Simulation summary

Na₄Al₃HSi₃O₁₄ [Cc], (021) facet
functional: r2SCAN meta-GGA
E_surf: 1.1 J m⁻²

FeCo₂Zn [Fm3̄m], (311) facet
functional: r2SCAN meta-GGA
electron work function: 4.2 eV

Ni₅Zn₈ [I4̄3m]
functional: r2SCAN meta-GGA
formation enthalpy: -0.2 eV per atom

Pd₆Ge₂Te [P6̄2c]
functional: r²SCAN+rVV10
bulk modulus B: 155 GPa

HfSn₃O₈ [P2]
functional: r²SCAN+rVV10
ρ_calc: 7.72 g/cc
energy relative to competing phases: 29 meV/atom
cohesive energy: 5.73 eV per atom

LiCuZnTe₂ [R3m]
functional: HSE06 hybrid DFT
calculated band-gap energy: 1.6 eV

PbCd2S3 [Pmn21]
functional: r²SCAN+rVV10
atomic volume: 26 Å³ per atom

LiAlNb₂Se₄Cl₃ [R3], (0001) facet
functional: r²SCAN+rVV10
electron work function: 5.5 eV